First-principles data

a free-standing (110) film of 5 cation layers cut from polar orthorhombic (Pmn21) HfO2, indexed on a 3.4 × 5.1 × 3.8 Å cell, with 1 HF taken up on each face per 47 Å² cell
functional: r2SCAN+rVV10
remark: not checked against measurements
layer-averaged cation Bader charge (cation layer 1 from the surface, mean of top and bottom): 2.66 e
layer-averaged cation Bader charge (cation layer 2 from the surface, mean of top and bottom): 2.67 e
layer-averaged cation Bader charge (cation layer 3 from the surface, mean of top and bottom): 2.66 e

freestanding ZrO$_2$ membrane with (011) faces and 3 cation layers, derived from the monoclinic P21/c polymorph, clean slab
functional: r2SCAN+rVV10
remark: not checked against measurements
mean QTAIM charge of the cations in cation plane 1 from the surface with the higher vacuum level: 2.60 e
mean QTAIM charge of the cations in cation plane 2 from the surface with the higher vacuum level: 2.64 e
mean QTAIM charge of the cations in cation plane 3 from the surface with the higher vacuum level: 2.57 e

freestanding Hf$_{0.5}$Zr$_{0.5}$O$_2$ membrane with (111) faces and 3 cation layers, derived from the monoclinic P21/c polymorph, alternating planes of hafnium and zirconium, lateral lattice allowed to relax, areas as originally cut, pristine surfaces
functional: r2SCAN+rVV10
remark: not checked against measurements
layer-averaged cation Bader charge (cation layer 1 from the surface, mean of top and bottom): 2.62 e
layer-averaged cation Bader charge (cation layer 2 from the surface, mean of top and bottom): 2.66 e